When HfZrInN in P2/c (2:2 superlattice) is calculated with r²SCAN, the average distance from Hf to its 3 nearest neighbors is 2.228 Å and the average distance from Zr to its 3 nearest neighbors is 2.288 Å.